An O atom (bonded to 1 In, 1 Ga and 1 Zn; 2.68 Å from the defect) at an O vacancy (charge +2; the missing O was bonded to 1 Ga and 3 Zn; nearest metals Zn at 2.0 Å, Zn at 2.5 Å, Zn at 2.8 Å, Zn at 2.8 Å and Ga at 3.0 Å) in amorphous InGaZnO_x (In/Ga/Zn molar ratio 1/3/6) was studied in r2SCAN (remark: such values missed their lab check; a learned potential made the glass; includes a lasting rearrangement of the glass), where its oxygen-17 quadrupolar coupling C_Q equals 6.34 MHz and its electric-field-gradient (EFG) asymmetry η equals 0.33.
Within r2SCAN, the tetragonal (P42/nmc) phase of ZrO2 doped with Sc on 12.5% of cation sites, with 3.12% of the O sites vacant for charge compensation (lattice-matched to the polar phase's (001) plane under 0% biaxial strain, own minimum-energy orientation, cation disorder from a single Zr28Sc4O62 SQS) (remark: not checked against measurements) is found to have a short lattice constant of the pseudocubic cell of 5.074 Å, an intermediate-length cell edge in the pseudocubic setting of 5.093 Å and a largest of the three pseudocubic cell lengths of 5.251 Å.